[r²SCAN+rVV10] C₈H₁₆N₂O₈S₂ (space group No. 2): valence-band separation E_v1 − E_v2 = 0.09 eV